AmTiSi3O9 in P-6c2
functional: r2SCAN+U
magnetisation μ_0M: 0.45 T
degree of spin polarisation at the Fermi energy: 100 %

SrZn3In9 in C2/m
functional: r2SCAN meta-GGA
free-carrier plasma frequency: 5.63 eV
Fermi velocity v_F (rms): 8.81 ×10⁵ m/s
product of resistivity and mean free path: 14.8 ×10⁻¹⁶ Ω m²
ω_p,min: 5.38 eV
ħω_p (max): 5.79 eV
ρλ along the most favorable axis: 14.0 ×10⁻¹⁶ Ω m²

Hg3CdS4 in Pmn21
functional: r2SCAN+rVV10
Pugh's ratio B/G: 4.46
longitudinal elastic wave velocity (v_l): 3.42 km s⁻¹
speed of sound (transverse waves): 1.42 km s⁻¹
average sound velocity: 1.61 km s⁻¹
Debye temperature: 163 K
amorphous limit of the lattice thermal conductivity: 0.40 W m⁻¹ K⁻¹

CsRb2Te2 in Cmcm
functional: r2SCAN+rVV10
optical dielectric constant (real part, 633 nm): 4.2
absorptive part ε_2 of the complex permittivity for 633 nm light: 0.15